DFT results

W4GeSi7 in Amm2, at 2 GPa; DFT (r2SCAN); mean density of states in a window of roughly ±0.4 eV centred on E_F: 0.103 states/eV per atom
lead zirconate titanate 50/50 in P4mm, (001)-plane biaxial strain: -2%; DFT (PBEsol); strain perpendicular to the (001) plane: 4.477 %
PtSeTe, two-dimensional (2D) nanosheet, both in-plane lattice constants changed by -0.5%; PBE+SOC; mean density of states in a window of roughly ±0.2 eV centred on E_F: 0.343 states/eV per atom
Co2GeSi in P21; MACE-MPA-0 (machine-learned potential); V/N: 11.5 Å3/atom